Task: estimate the PBEsol result for the band of the torsion of OH bonded to Si (mixed with the bend of OH bonded to Si; the higher in wavenumber of 2 such; one mode per cell) at the reacting site after the step Hf-O-H* + SiH(NMe2)3 → Hf-O-SiH(NMe2)2* + HNMe2 (earlier: HfCl4 binds at O-H and loses Cl as HCl, then H2O replaces the grafted group's Cl with OH, releasing HCl (three times)) on α-cristobalite SiO2(101) with 4.9 single silanols per nm² (1.6 nm² cell) (remark: not checked against measurements; the product may have lower forms; rough, from few k-points).
Answer: infrared intensity (per cell, summed over both in-plane directions) 240 km/mol

Task: estimate the r2SCAN+rVV10 result for the band of the antisymmetric Si-H stretch of SiH2 bonded to two Si (one mode per cell) at the reacting site after the step Si2H6(g) → Si2H5* + H* (at an adatom and the nearest rest atom (bare Si and bare Si)) on clean silicon (111)-2×2 with adatoms (lateral cell size 1.5 nm²) (remark: not checked against measurements; the product may have lower forms).
Answer: infrared intensity (per cell, field normal to the surface) 0.8 km/mol

Task: estimate the rev-vdW-DF2 result for the band of the bend of NH bonded to Hf and Si (one mode per cell) at the reacting site after the step N-H* + N-HfCl3* → (N)2HfCl2* + HCl (earlier: HfCl4 binds at N-H and loses Cl as HCl) on β-Si3N4(0001) with 6.0 NH2 and 6.0 NH per nm² (1.5 nm² cell) (remark: not checked against measurements; the product may have lower forms).
Answer: infrared intensity (per cell, field normal to the surface) 19 km/mol

Q: What does PBEsol give for the band of the rock of CH3 bonded to Al (2 modes per cell) at the reacting site before the step O-AlMe(OiPr)* + H2O → O-Al(OH)(OiPr)* + CH4 (earlier: AlMe2(OiPr) monomer binds at O-H and loses Me as CH4) on amorphous InGaZnO4 with a surface OH density of 6.9 nm⁻² (lateral cell size 1.2 nm²) (remark: not checked against measurements; one small patch, and a learned potential made the glass)?
A: The infrared intensity (per cell, field normal to the surface) is 2.9 km/mol.